Relaxed structures from a DFT study of the reaction O-Ti(OiPr)3* + H2O → O-Ti(OH)(OiPr)2* + iPrOH (co-reactant's ligand exchange; following O-H* + Ti(OiPr)4 → O-Ti(OiPr)3* + iPrOH; the grafted Ti is bonded to two O and one OH of the surface) on amorphous Ta2O5 with 4.7 OH per nm²

They can include metastable forms and reference structures, such as a clean host or a free molecule. Learned potentials proposed many of the starting structures, and made any amorphous part.

A slab (C9H34O70Ta24Ti), relaxed in r2SCAN+rVV10 with the first 49 atoms held:
138
Lattice="11.1278 0 0 -0.443 11.4116 0 0 0 30" pbc="T T F"
H 3.724 9.519 6
H 2.882 7.387 6.176
O 2.842 9.295 6.318
O 2.924 6.495 6.567
H 0.595 9.244 6.573
H 1.854 0.684 7.546
O 0.745 9.534 7.479
H 6.773 5.905 7.679
O 9.882 7.999 7.74
O 7.698 6.181 7.752
O 4.599 10.291 7.785
O 2.536 0.328 8.125
O 4.84 5.154 8.054
Ta 2.679 9.712 8.248
Ta 3.183 6.081 8.387
O 7.596 0.341 8.471
O 9.711 10.951 8.577
H 5.228 4.593 8.747
O 1.61 5.16 8.701
O 10.525 2.332 8.774
O 10.202 5.142 8.752
Ta 9.133 6.652 8.841
O 3.209 7.957 8.753
Ta 5.841 0.005 9.033
O 1.934 2.64 8.963
Ta 10.502 9.309 9.037
O 4.866 1.625 9.154
Ta 9.224 1.087 9.33
Ta 0.371 3.85 9.551
O 7.918 2.576 9.663
O 1.227 9.525 9.707
Ta 3.028 1.444 9.814
O 8.508 8.423 9.819
O 3.427 10.754 9.916
O -0.254 7.551 10.129
O 3.652 5.793 10.381
O 8.093 5.995 10.474
O 5.946 4.169 10.618
O 5.814 10.594 10.649
Ta 7.89 4.029 10.814
O 9.86 3.814 10.904
O 9.649 0.663 11.041
O 5.704 8.032 10.97
O 10.435 9.963 11.014
O 1.763 1.004 11.234
O 3.557 2.826 11.165
O 1.224 3.877 11.188
Ta 7.494 7.897 11.373
O 2.809 8.551 11.393
Ta 4.332 4.622 11.562
Ta 0.795 8.425 11.558
Ta 4.372 9.516 11.57
Ta -0.232 11.403 12.234
O -0.039 2.03 12.536
O 1.254 6.793 12.473
O 7.7 9.383 12.482
O 3.782 11.149 12.53
O 8.003 3.514 12.585
Ta 1.948 2.716 12.707
O 10.205 8.075 12.7
O 0.985 9.987 12.72
O 5.352 5.555 12.889
Ta 10.036 3.573 12.981
O 2.916 4.59 12.965
O 10 5.412 12.953
O 7.688 6.796 12.979
O 4.877 8.95 13.328
O 3.586 2.253 13.646
O 9.668 11.11 13.698
O 1.607 0.882 13.78
O 0.793 3.903 13.854
Ta 9.63 6.978 14.05
Ta 3.457 0.372 14.077
Ta 1.748 5.818 14.064
Ta 8.167 10.139 14.198
O 6.644 11.227 14.232
Ta 6.506 5.911 14.343
O 3.086 7.098 14.353
O 9.394 3.076 14.721
O 8.65 8.424 14.935
O 2.792 9.998 14.939
O 0.11 6.621 14.957
Ta 4.039 8.624 15.028
O 8.326 5.587 15.077
O 6.253 4.223 15.189
O 5.774 7.199 15.415
O 4.743 0.701 15.488
Ta 7.962 3.609 15.826
O 2.312 5.213 15.866
Ta 6.451 0.159 16.117
O 5.329 9.589 16.146
O 7.309 1.889 16.222
O 7.899 10.566 16.205
H 1.863 4.486 16.306
H 3.294 6.866 16.756
O 3.662 7.764 16.845
H 7.917 9.787 16.819
H 10.359 6.598 16.877
H 4.598 4.117 17.018
H 9.017 7.191 17.417
O 8.55 4.185 17.481
Ti 5.688 7.981 17.51
H 8.993 5.085 17.594
O 9.704 6.519 17.588
O 7.497 8.465 17.849
O 6.258 0.041 17.993
C 4.815 4.037 18.082
H 2.624 9.766 18.065
H 5.826 3.646 18.219
O 5.558 6.33 18.186
H 9.332 10.405 18.303
H 4.118 3.321 18.525
H 5.531 10.642 18.468
H 3.651 5.751 18.634
H 10.095 8.827 18.607
C 4.678 5.38 18.773
O 5.041 9.002 18.88
C 9.365 9.549 18.977
C 7.996 8.909 19.14
C 2.861 10.003 19.102
H 3.278 11.012 19.148
H 7.292 9.669 19.499
H 3.414 7.991 19.608
C 3.849 8.997 19.668
H 1.936 9.985 19.682
H 8.715 6.981 19.808
H 9.707 9.906 19.951
C 8.014 7.755 20.125
H 7.024 7.313 20.22
C 4.978 5.293 20.26
H 5.998 4.934 20.413
H 4.289 4.597 20.741
H 4.875 6.268 20.738
H 8.326 8.119 21.106
C 4.235 9.307 21.103
H 4.666 10.309 21.165
H 4.972 8.592 21.471
H 3.357 9.268 21.751

A slab (C9H34O70Ta24Ti), relaxed in r2SCAN+rVV10 with the first 49 atoms held:
138
Lattice="11.1278 0 0 -0.443 11.4116 0 0 0 30" pbc="T T F"
H 3.724 9.519 6
H 2.882 7.387 6.176
O 2.842 9.295 6.318
O 2.924 6.495 6.567
H 0.595 9.244 6.573
H 1.854 0.684 7.546
O 0.745 9.534 7.479
H 6.773 5.905 7.679
O 9.882 7.999 7.74
O 7.698 6.181 7.752
O 4.599 10.291 7.785
O 2.536 0.328 8.125
O 4.84 5.154 8.054
Ta 2.679 9.712 8.248
Ta 3.183 6.081 8.387
O 7.596 0.341 8.471
O 9.711 10.951 8.577
H 5.228 4.593 8.747
O 1.61 5.16 8.701
O 10.525 2.332 8.774
O 10.202 5.142 8.752
Ta 9.133 6.652 8.841
O 3.209 7.957 8.753
Ta 5.841 0.005 9.033
O 1.934 2.64 8.963
Ta 10.502 9.309 9.037
O 4.866 1.625 9.154
Ta 9.224 1.087 9.33
Ta 0.371 3.85 9.551
O 7.918 2.576 9.663
O 1.227 9.525 9.707
Ta 3.028 1.444 9.814
O 8.508 8.423 9.819
O 3.427 10.754 9.916
O -0.254 7.551 10.129
O 3.652 5.793 10.381
O 8.093 5.995 10.474
O 5.946 4.169 10.618
O 5.814 10.594 10.649
Ta 7.89 4.029 10.814
O 9.86 3.814 10.904
O 9.649 0.663 11.041
O 5.704 8.032 10.97
O 10.435 9.963 11.014
O 1.763 1.004 11.234
O 3.557 2.826 11.165
O 1.224 3.877 11.188
Ta 7.494 7.897 11.373
O 2.809 8.551 11.393
Ta 4.333 4.621 11.562
Ta 0.797 8.426 11.556
Ta 4.372 9.516 11.57
Ta -0.235 11.403 12.237
O -0.042 2.029 12.534
O 1.254 6.791 12.467
O 7.702 9.377 12.491
O 3.78 11.149 12.526
O 8.002 3.51 12.584
Ta 1.947 2.713 12.705
O 10.205 8.076 12.697
O 0.985 9.986 12.721
O 9.996 5.411 12.949
O 5.353 5.55 12.893
Ta 10.035 3.572 12.979
O 2.916 4.588 12.964
O 7.687 6.795 12.982
O 4.876 8.952 13.327
O 3.578 2.25 13.645
O 9.662 11.108 13.699
O 1.599 0.88 13.779
O 0.791 3.901 13.852
Ta 9.627 6.978 14.043
Ta 3.449 0.364 14.073
Ta 1.75 5.816 14.058
Ta 8.165 10.136 14.21
O 6.639 11.218 14.235
Ta 6.502 5.915 14.35
O 3.081 7.101 14.352
O 9.391 3.078 14.72
O 0.112 6.615 14.947
O 8.658 8.421 14.944
O 2.794 9.996 14.937
Ta 4.043 8.62 15.029
O 8.326 5.591 15.086
O 6.253 4.228 15.202
O 5.757 7.2 15.411
O 4.739 0.706 15.475
Ta 7.965 3.609 15.828
O 2.311 5.208 15.862
Ta 6.44 0.164 16.118
O 7.306 1.892 16.217
O 5.322 9.593 16.155
O 7.893 10.57 16.22
H 1.892 4.451 16.283
H 10.542 6.453 16.789
H 3.282 6.876 16.765
O 3.644 7.777 16.846
H 7.896 9.794 16.839
H 4.652 4.107 17.064
H 9.198 7.059 17.245
O 8.571 4.168 17.488
O 9.888 6.432 17.51
H 9.098 5.021 17.576
Ti 5.654 8.018 17.552
O 7.451 8.471 17.835
O 6.204 0.071 17.985
H 2.633 9.868 17.964
C 4.846 4.053 18.134
O 5.516 6.366 18.22
H 5.868 3.704 18.301
H 5.498 10.68 18.483
H 4.166 3.319 18.574
H 3.611 5.74 18.611
H 9.309 8.555 18.675
C 4.644 5.404 18.795
O 4.982 9.045 18.912
C 8.27 8.604 19.022
C 2.81 10.082 19.018
H 8.208 10.775 18.981
H 3.239 11.082 19.108
H 8.113 6.492 19.482
H 3.294 8.053 19.525
H 1.85 10.07 19.54
C 3.744 9.049 19.626
C 8.054 9.955 19.681
C 8.016 7.457 19.979
H 7.045 10.031 20.088
C 4.891 5.355 20.293
H 7.009 7.53 20.396
H 5.911 5.022 20.492
H 8.764 10.066 20.503
H 4.75 6.339 20.743
H 4.198 4.655 20.765
H 8.736 7.496 20.799
C 4.044 9.334 21.087
H 4.484 10.328 21.192
H 4.745 8.603 21.492
H 3.127 9.299 21.677

A slab (C9H34O70Ta24Ti), relaxed in r2SCAN+rVV10 with the first 49 atoms held:
138
Lattice="11.1278 0 0 -0.443 11.4116 0 0 0 30" pbc="T T F"
H 3.724 9.519 6
H 2.882 7.387 6.176
O 2.842 9.295 6.318
O 2.924 6.495 6.567
H 0.595 9.244 6.573
H 1.854 0.684 7.546
O 0.745 9.534 7.479
H 6.773 5.905 7.679
O 9.882 7.999 7.74
O 7.698 6.181 7.752
O 4.599 10.291 7.785
O 2.536 0.328 8.125
O 4.84 5.154 8.054
Ta 2.679 9.712 8.248
Ta 3.183 6.081 8.387
O 7.596 0.341 8.471
O 9.711 10.951 8.577
H 5.228 4.593 8.747
O 1.61 5.16 8.701
O 10.525 2.332 8.774
O 10.202 5.142 8.752
Ta 9.133 6.652 8.841
O 3.209 7.957 8.753
Ta 5.841 0.005 9.033
O 1.934 2.64 8.963
Ta 10.502 9.309 9.037
O 4.866 1.625 9.154
Ta 9.224 1.087 9.33
Ta 0.371 3.85 9.551
O 7.918 2.576 9.663
O 1.227 9.525 9.707
Ta 3.028 1.444 9.814
O 8.508 8.423 9.819
O 3.427 10.754 9.916
O -0.254 7.551 10.129
O 3.652 5.793 10.381
O 8.093 5.995 10.474
O 5.946 4.169 10.618
O 5.814 10.594 10.649
Ta 7.89 4.029 10.814
O 9.86 3.814 10.904
O 9.649 0.663 11.041
O 5.704 8.032 10.97
O 10.435 9.963 11.014
O 1.763 1.004 11.234
O 3.557 2.826 11.165
O 1.224 3.877 11.188
Ta 7.494 7.897 11.373
O 2.809 8.551 11.393
Ta 4.331 4.618 11.562
Ta 0.795 8.426 11.556
Ta 4.372 9.515 11.57
Ta -0.23 11.402 12.234
O -0.036 2.028 12.535
O 1.251 6.797 12.469
O 7.695 9.385 12.482
O 3.785 11.149 12.533
O 7.999 3.518 12.585
Ta 1.947 2.717 12.708
O 10.193 8.075 12.687
O 0.983 9.984 12.724
O 5.356 5.523 12.909
Ta 10.037 3.572 12.976
O 2.912 4.594 12.962
O 9.999 5.412 12.951
O 7.677 6.794 12.983
O 4.877 8.948 13.328
O 3.589 2.258 13.644
O 9.671 11.109 13.697
O 1.613 0.883 13.781
O 0.789 3.904 13.849
Ta 9.626 6.981 14.041
Ta 3.465 0.379 14.08
Ta 1.748 5.824 14.063
Ta 8.168 10.143 14.196
O 6.65 11.243 14.233
Ta 6.506 5.898 14.359
O 3.089 7.099 14.362
O 9.386 3.056 14.706
O 0.109 6.636 14.947
O 8.65 8.427 14.933
O 2.799 10.003 14.943
Ta 4.047 8.631 15.031
O 8.335 5.579 15.072
O 6.259 4.24 15.266
O 5.79 7.204 15.42
O 4.753 0.709 15.49
Ta 7.99 3.611 15.841
O 2.278 5.201 15.858
Ta 6.463 0.167 16.118
O 5.34 9.6 16.137
O 7.91 10.579 16.2
O 7.319 1.899 16.253
H 1.813 4.487 16.303
H 3.337 6.86 16.766
O 3.691 7.763 16.848
H 7.923 9.802 16.82
H 10.399 6.64 16.854
H 9.053 7.22 17.395
O 8.679 4.182 17.457
Ti 5.726 7.966 17.498
H 9.087 5.1 17.563
O 9.744 6.554 17.565
H 3.936 4.381 17.805
O 7.521 8.515 17.837
O 6.274 0.029 17.997
H 2.754 9.915 18.018
O 5.684 6.319 18.188
H 9.365 10.427 18.287
H 5.559 10.627 18.467
H 6.241 3.686 18.647
H 3.075 5.697 18.62
H 10.121 8.852 18.617
C 3.817 4.909 18.753
O 5.063 8.936 18.893
C 9.39 9.58 18.973
C 8.018 8.947 19.131
C 2.931 10.048 19.085
C 5.157 5.468 19.197
H 3.386 11.028 19.248
H 3.44 4.209 19.502
C 6.151 4.363 19.498
H 3.343 7.977 19.454
H 7.318 9.709 19.494
C 3.83 8.946 19.618
H 1.969 10.024 19.601
H 7.138 4.768 19.717
H 8.71 7.003 19.779
H 9.727 9.949 19.944
H 5.019 6.086 20.097
C 8.032 7.79 20.113
H 7.034 7.37 20.233
H 5.808 3.784 20.358
H 8.374 8.145 21.088
C 4.152 9.117 21.092
H 4.65 10.075 21.259
H 4.811 8.32 21.44
H 3.236 9.096 21.684

A slab (C9H34O70Ta24Ti), relaxed in r2SCAN+rVV10 with the first 49 atoms held:
138
Lattice="11.1278 0 0 -0.443 11.4116 0 0 0 30" pbc="T T F"
H 3.724 9.519 6
H 2.882 7.387 6.176
O 2.842 9.295 6.318
O 2.924 6.495 6.567
H 0.595 9.244 6.573
H 1.854 0.684 7.546
O 0.745 9.534 7.479
H 6.773 5.905 7.679
O 9.882 7.999 7.74
O 7.698 6.181 7.752
O 4.599 10.292 7.785
O 2.536 0.328 8.125
O 4.84 5.154 8.054
Ta 2.679 9.712 8.248
Ta 3.183 6.081 8.387
O 7.596 0.341 8.471
O 9.711 10.951 8.577
H 5.228 4.592 8.747
O 1.61 5.16 8.701
O 10.525 2.332 8.774
O 10.202 5.142 8.752
Ta 9.133 6.652 8.841
O 3.209 7.957 8.753
Ta 5.841 0.005 9.033
O 1.934 2.64 8.963
Ta 10.502 9.309 9.037
O 4.866 1.625 9.154
Ta 9.224 1.087 9.33
Ta 0.372 3.85 9.551
O 7.918 2.576 9.663
O 1.227 9.526 9.707
Ta 3.028 1.444 9.814
O 8.508 8.423 9.819
O 3.427 10.754 9.916
O -0.254 7.551 10.128
O 3.652 5.792 10.381
O 8.093 5.994 10.474
O 5.946 4.169 10.618
O 5.814 10.594 10.649
Ta 7.89 4.029 10.814
O 9.86 3.814 10.904
O 9.649 0.663 11.041
O 5.704 8.032 10.97
O 10.435 9.963 11.014
O 1.763 1.004 11.234
O 3.557 2.826 11.165
O 1.224 3.877 11.188
Ta 7.494 7.897 11.373
O 2.809 8.551 11.393
Ta 4.333 4.618 11.558
Ta 0.793 8.423 11.562
Ta 4.369 9.518 11.565
Ta 0.208 0.003 12.224
O -0.051 2.043 12.541
O 1.268 6.787 12.463
O 7.711 9.397 12.459
O 3.759 11.134 12.53
O 7.99 3.518 12.584
Ta 1.937 2.721 12.707
O 10.226 8.073 12.724
O 0.99 9.999 12.714
O 5.369 5.543 12.885
Ta 10.011 3.579 13.013
O 2.928 4.574 12.969
O 9.982 5.419 12.983
O 7.706 6.807 12.989
O 4.885 8.956 13.325
O 3.565 2.215 13.638
O 9.655 11.134 13.689
O 1.565 0.875 13.793
O 0.796 3.911 13.858
Ta 3.403 0.336 14.071
Ta 1.75 5.812 14.059
Ta 9.65 6.988 14.09
Ta 8.163 10.152 14.174
O 6.596 11.197 14.213
Ta 6.534 5.906 14.325
O 3.113 7.079 14.34
O 9.368 3.142 14.744
O 0.147 6.636 14.937
O 8.658 8.47 14.928
O 2.783 9.954 14.939
Ta 4.052 8.597 15.013
O 8.336 5.617 15.141
O 6.284 4.204 15.171
O 5.789 7.204 15.361
O 4.668 0.669 15.504
Ta 7.937 3.659 15.931
O 2.318 5.223 15.867
Ta 6.41 0.178 16.062
O 7.188 1.92 16.119
O 5.344 9.582 16.144
O 7.949 10.687 16.181
H 1.792 4.571 16.34
H 3.358 6.819 16.742
O 3.739 7.711 16.849
H 7.926 9.903 16.775
H 9.682 1.687 16.906
H 4.281 4.286 17.151
O 9.557 2.576 17.265
Ti 5.771 7.995 17.454
O 7.861 4.412 17.666
O 7.523 8.449 17.65
H 7.195 5.132 17.824
H 9.5 8.906 17.777
H 2.943 10.032 17.86
O 6.354 0.059 17.968
O 5.847 6.228 18.04
H 9.276 6.463 18.005
H 9.153 2.47 18.135
H 5.464 3.503 18.219
C 4.592 4.16 18.188
C 8.715 8.501 18.433
H 5.718 10.649 18.453
H 3.782 3.668 18.733
C 4.897 5.502 18.832
H 3.971 6.091 18.871
C 9.121 7.11 18.867
O 5.124 8.9 18.905
C 3.061 10.169 18.934
H 3.56 11.123 19.113
H 8.179 10.432 19.247
H 10.051 7.159 19.438
H 3.3 8.089 19.373
H 2.068 10.207 19.387
H 8.347 6.667 19.498
C 3.852 9.022 19.542
C 8.49 9.447 19.6
H 6.369 4.765 20.219
C 5.455 5.363 20.238
H 9.409 9.555 20.18
H 7.706 9.057 20.252
H 5.688 6.344 20.655
H 4.733 4.866 20.89
C 4.089 9.213 21.03
H 4.649 10.135 21.204
H 4.656 8.379 21.444
H 3.137 9.283 21.56

A slab (C9H32O69Ta24Ti), relaxed in r2SCAN+rVV10 with the first 49 atoms held:
135
Lattice="11.1278 0 0 -0.443 11.4116 0 0 0 30" pbc="T T F"
H 3.724 9.519 6
H 2.882 7.387 6.176
O 2.842 9.295 6.318
O 2.924 6.495 6.567
H 0.595 9.244 6.573
H 1.854 0.684 7.546
O 0.745 9.534 7.479
H 6.773 5.905 7.679
O 9.882 7.999 7.74
O 7.698 6.181 7.752
O 4.599 10.292 7.785
O 2.536 0.328 8.125
O 4.84 5.154 8.054
Ta 2.679 9.712 8.248
Ta 3.183 6.081 8.387
O 7.596 0.341 8.471
O 9.711 10.951 8.577
H 5.228 4.592 8.747
O 1.61 5.16 8.701
O 10.525 2.332 8.774
O 10.202 5.142 8.752
Ta 9.133 6.652 8.841
O 3.209 7.957 8.753
Ta 5.841 0.005 9.033
O 1.934 2.64 8.963
Ta 10.502 9.309 9.037
O 4.866 1.625 9.154
Ta 9.224 1.087 9.33
Ta 0.372 3.85 9.551
O 7.918 2.576 9.663
O 1.227 9.526 9.707
Ta 3.028 1.444 9.814
O 8.508 8.423 9.819
O 3.427 10.754 9.916
O -0.254 7.551 10.128
O 3.652 5.792 10.381
O 8.093 5.994 10.474
O 5.946 4.169 10.618
O 5.814 10.594 10.649
Ta 7.89 4.029 10.814
O 9.86 3.814 10.904
O 9.649 0.663 11.041
O 5.704 8.032 10.97
O 10.435 9.963 11.014
O 1.763 1.004 11.234
O 3.557 2.826 11.165
O 1.224 3.877 11.188
Ta 7.494 7.897 11.373
O 2.809 8.551 11.393
Ta 4.329 4.612 11.55
Ta 0.81 8.427 11.548
Ta 4.376 9.514 11.613
Ta -0.212 11.409 12.21
O 1.233 6.765 12.411
O -0.051 2.032 12.542
O 7.708 9.396 12.475
O 3.745 11.198 12.499
O 8.004 3.511 12.585
Ta 1.943 2.722 12.718
O 10.219 8.096 12.726
O 1.004 9.995 12.714
O 5.371 5.534 12.871
Ta 10.042 3.587 12.977
O 2.926 4.596 12.961
O 9.961 5.428 12.975
O 7.704 6.816 12.992
O 4.824 9.022 13.362
O 3.547 2.262 13.673
O 9.705 11.096 13.693
O 1.582 0.874 13.772
O 0.785 3.924 13.842
Ta 1.782 5.858 14.023
Ta 3.416 0.341 14.061
Ta 9.665 6.993 14.077
Ta 8.219 10.13 14.179
O 6.655 11.253 14.182
Ta 6.494 5.955 14.312
O 3.078 7.174 14.258
O 9.38 3.128 14.734
O 0.157 6.648 14.919
O 8.665 8.462 14.955
O 2.882 10.05 14.992
O 6.263 4.265 15.205
O 8.325 5.647 15.151
O 5.67 7.257 15.242
Ta 4.054 8.56 15.178
O 4.765 0.777 15.445
Ta 7.971 3.708 15.832
O 2.335 5.276 15.837
Ta 6.476 0.261 15.948
O 7.995 10.747 16.128
O 7.3 1.976 16.218
H 1.852 4.587 16.301
O 5.335 9.72 16.312
H 2.897 6.941 16.746
O 3.293 7.834 16.777
H 8.165 10.211 16.935
H 4.61 5.369 17.194
H 9.768 8.042 17.374
O 8.528 4.178 17.576
H 8.319 7.06 17.625
H 8.694 5.09 17.842
O 6.461 0.041 17.944
H 5.985 4.75 18.134
C 9.15 7.555 18.132
Ti 5.854 9.24 18.147
H 3.255 11.366 18.1
C 4.995 5.208 18.199
H 2.435 9.797 18.21
O 5.867 7.442 18.254
H 7.144 0.461 18.475
O 7.686 9.447 18.463
H 4.332 4.503 18.709
H 9.776 6.823 18.653
C 2.727 10.685 18.772
C 5.076 6.506 18.979
H 10.239 9.965 18.95
H 4.072 6.936 19.083
C 8.605 8.575 19.12
H 1.826 11.188 19.13
O 4.734 9.555 19.501
C 9.708 9.419 19.734
H 8.062 8.048 19.915
C 3.618 10.312 19.946
H 5.088 0.788 20.052
H 6.693 5.9 20.269
H 10.429 8.788 20.258
C 5.682 6.306 20.358
H 9.295 10.139 20.441
H 3.059 9.654 20.626
C 4.548 0.115 20.719
H 5.082 5.599 20.937
H 5.724 7.251 20.9
H 3.7 0.657 21.144
H 4.766 11.225 21.532

A slab (C6H26O69Ta24Ti), relaxed in r2SCAN+rVV10 with the first 49 atoms held:
126
Lattice="11.1278 0 0 -0.443 11.4116 0 0 0 30" pbc="T T F"
H 3.724 9.519 6
H 2.882 7.387 6.176
O 2.842 9.295 6.318
O 2.924 6.495 6.567
H 0.595 9.244 6.573
H 1.854 0.684 7.546
O 0.745 9.534 7.479
H 6.773 5.905 7.679
O 9.882 7.999 7.74
O 7.698 6.181 7.752
O 4.599 10.291 7.785
O 2.536 0.328 8.125
O 4.84 5.154 8.054
Ta 2.679 9.712 8.248
Ta 3.183 6.081 8.387
O 7.596 0.341 8.471
O 9.711 10.951 8.577
H 5.228 4.593 8.747
O 1.61 5.16 8.701
O 10.525 2.332 8.774
O 10.202 5.142 8.752
Ta 9.133 6.652 8.841
O 3.209 7.957 8.753
Ta 5.841 0.005 9.033
O 1.934 2.64 8.963
Ta 10.502 9.309 9.037
O 4.866 1.625 9.154
Ta 9.224 1.087 9.33
Ta 0.371 3.85 9.551
O 7.918 2.576 9.663
O 1.227 9.525 9.707
Ta 3.028 1.444 9.814
O 8.508 8.423 9.819
O 3.427 10.754 9.916
O -0.254 7.551 10.129
O 3.652 5.793 10.381
O 8.093 5.995 10.474
O 5.946 4.169 10.618
O 5.814 10.594 10.649
Ta 7.89 4.029 10.814
O 9.86 3.814 10.904
O 9.649 0.663 11.041
O 5.704 8.032 10.97
O 10.435 9.963 11.014
O 1.763 1.004 11.234
O 3.557 2.826 11.165
O 1.224 3.877 11.188
Ta 7.494 7.897 11.373
O 2.809 8.551 11.393
Ta 4.328 4.616 11.553
Ta 0.796 8.417 11.561
Ta 4.367 9.523 11.569
Ta -0.225 11.402 12.229
O 1.26 6.778 12.449
O -0.049 2.032 12.548
O 7.711 9.381 12.486
O 3.776 11.158 12.53
O 7.998 3.505 12.588
Ta 1.942 2.721 12.71
O 10.215 8.071 12.724
O 0.986 9.985 12.72
O 5.351 5.569 12.861
Ta 10.02 3.564 13.009
O 2.922 4.588 12.961
O 9.974 5.405 12.968
O 7.701 6.798 12.976
O 4.877 8.973 13.328
O 3.581 2.261 13.651
O 9.669 11.119 13.692
O 1.607 0.883 13.778
O 0.79 3.908 13.851
Ta 3.458 0.38 14.083
Ta 1.766 5.825 14.06
Ta 9.657 6.962 14.075
Ta 8.176 10.146 14.196
O 6.648 11.217 14.241
Ta 6.51 5.923 14.301
O 3.073 7.134 14.346
O 9.381 3.135 14.772
O 0.145 6.608 14.931
O 2.795 10.011 14.948
O 8.661 8.432 14.95
Ta 4.05 8.64 15.029
O 6.248 4.2 15.124
O 8.302 5.629 15.119
O 5.749 7.208 15.332
O 4.743 0.711 15.5
Ta 7.901 3.641 15.845
O 2.364 5.213 15.846
Ta 6.448 0.151 16.123
O 7.288 1.903 16.191
O 5.328 9.602 16.15
O 7.946 10.635 16.203
H 1.895 4.519 16.317
H 8.007 8.033 16.547
H 3.34 6.838 16.739
O 3.73 7.726 16.852
H 8.037 9.94 16.883
H 4.488 4.049 17.018
O 7.527 8.197 17.382
Ti 5.724 7.896 17.494
O 8.277 4.238 17.585
O 6.333 0.022 18.002
H 7.831 5.01 17.966
C 4.721 3.962 18.079
O 5.702 6.167 18.076
H 5.68 3.451 18.198
H 2.85 9.767 18.228
H 5.734 10.607 18.501
H 3.957 3.341 18.552
C 4.76 5.327 18.743
H 3.766 5.791 18.657
O 5.259 8.898 18.936
C 3.128 9.987 19.258
H 3.571 10.985 19.299
H 3.627 7.961 19.753
C 4.105 8.949 19.783
H 2.223 9.986 19.869
C 5.142 5.244 20.211
H 6.123 4.777 20.316
H 5.183 6.238 20.658
H 4.414 4.643 20.759
C 4.57 9.249 21.195
H 5.046 10.232 21.231
H 5.292 8.506 21.535
H 3.721 9.252 21.881

A slab (C6H26O69Ta24Ti), relaxed in r2SCAN+rVV10 with the first 49 atoms held:
126
Lattice="11.1278 0 0 -0.443 11.4116 0 0 0 30" pbc="T T F"
H 3.724 9.519 6
H 2.882 7.387 6.176
O 2.842 9.295 6.318
O 2.924 6.495 6.567
H 0.595 9.244 6.573
H 1.854 0.684 7.546
O 0.745 9.534 7.479
H 6.773 5.905 7.679
O 9.882 7.999 7.74
O 7.698 6.181 7.752
O 4.599 10.291 7.785
O 2.536 0.328 8.125
O 4.84 5.154 8.054
Ta 2.679 9.712 8.248
Ta 3.183 6.081 8.387
O 7.596 0.341 8.471
O 9.711 10.951 8.577
H 5.228 4.593 8.747
O 1.61 5.16 8.701
O 10.525 2.332 8.774
O 10.202 5.142 8.752
Ta 9.133 6.652 8.841
O 3.209 7.957 8.753
Ta 5.841 0.005 9.033
O 1.934 2.64 8.963
Ta 10.502 9.309 9.037
O 4.866 1.625 9.154
Ta 9.224 1.087 9.33
Ta 0.371 3.85 9.551
O 7.918 2.576 9.663
O 1.227 9.525 9.707
Ta 3.028 1.444 9.814
O 8.508 8.423 9.819
O 3.427 10.754 9.916
O -0.254 7.551 10.129
O 3.652 5.793 10.381
O 8.093 5.995 10.474
O 5.946 4.169 10.618
O 5.814 10.594 10.649
Ta 7.89 4.029 10.814
O 9.86 3.814 10.904
O 9.649 0.663 11.041
O 5.704 8.032 10.97
O 10.435 9.963 11.014
O 1.763 1.004 11.234
O 3.557 2.826 11.165
O 1.224 3.877 11.188
Ta 7.494 7.897 11.373
O 2.809 8.551 11.393
Ta 4.329 4.617 11.552
Ta 0.796 8.418 11.56
Ta 4.368 9.522 11.571
Ta -0.226 11.403 12.228
O 1.26 6.778 12.448
O -0.053 2.033 12.548
O 7.711 9.38 12.487
O 3.772 11.157 12.529
O 7.997 3.505 12.589
Ta 1.94 2.72 12.71
O 10.216 8.07 12.723
O 0.985 9.986 12.719
O 5.349 5.582 12.855
Ta 10.017 3.563 13.017
O 2.926 4.585 12.963
O 9.976 5.404 12.965
O 7.703 6.798 12.972
O 4.876 8.975 13.332
O 3.576 2.254 13.651
O 9.667 11.117 13.693
O 1.6 0.881 13.778
O 0.791 3.909 13.852
Ta 3.448 0.373 14.081
Ta 1.77 5.825 14.055
Ta 9.661 6.959 14.072
Ta 8.18 10.139 14.199
O 6.637 11.201 14.24
Ta 6.509 5.931 14.296
O 3.085 7.127 14.332
O 9.381 3.143 14.782
O 0.149 6.61 14.927
O 8.666 8.428 14.949
O 2.787 10.003 14.945
Ta 4.046 8.637 15.033
O 6.234 4.204 15.106
O 8.296 5.629 15.111
O 5.767 7.226 15.33
O 4.731 0.703 15.502
Ta 7.878 3.641 15.837
O 2.364 5.227 15.851
Ta 6.442 0.141 16.106
O 7.272 1.897 16.169
O 5.306 9.601 16.171
O 7.94 10.624 16.198
H 1.871 4.562 16.339
H 8.012 8.018 16.582
H 3.342 6.801 16.707
O 3.736 7.687 16.835
H 8.012 9.915 16.872
H 4.417 4.026 17.062
O 7.525 8.235 17.399
Ti 5.73 7.854 17.489
O 8.177 4.261 17.58
H 7.623 4.994 17.912
O 6.374 0.022 18
O 5.815 6.082 17.978
H 5.664 3.345 18.134
C 4.736 3.921 18.099
H 5.892 10.6 18.493
H 3.978 3.349 18.64
C 4.917 5.279 18.755
H 3.945 5.788 18.783
H 3.62 10.019 18.927
O 5.229 8.766 18.956
H 2.743 7.724 19.14
C 4.099 9.328 19.634
C 3.112 8.245 20.022
H 6.418 4.638 20.161
C 5.465 5.174 20.167
H 2.26 8.692 20.537
H 5.629 6.166 20.59
H 5.3 10.885 20.555
H 3.582 7.527 20.698
H 4.771 4.628 20.808
C 4.603 10.098 20.842
H 3.763 10.563 21.362
H 5.106 9.419 21.533
